DFT results

Al2ScLaO6 [#125] was studied in GGA-PBE (remark: doubtful: it includes the strain energy of another functional's geometry), where its ΔHf equals -3.11 eV atom⁻¹.
ordered Ga0.25Sc0.75N [#139] was studied in PET-OMat-S (machine-learned potential), where its ΔHf equals -1.44 eV atom⁻¹.
Within GGA-PBEsol, ordered Zr0.5Ti0.5O2 [#166] (pressure: 3 GPa) is found to have an a-axis length of 3.501 angstrom, a lattice parameter c of 16.73 angstrom, a ρ of 5.699 g/cm^3, a mean nearest-neighbour (NN) spacing of 2.079 angstrom, a minimum distance from Zr to its nearest neighbors of 2.158 angstrom and a maximum first-shell bond length around zirconium of 2.178 angstrom. As measured, Zr0.5Ti0.5O2 (orthorhombic, Pbcn) at ambient pressure has a density of 5.15 g/cm³ (theoretical density from unit cell).
NbYO4 [#119] was studied in r²SCAN, where its orientationally averaged effective hole mass (harmonic average) equals 2.857 m_0.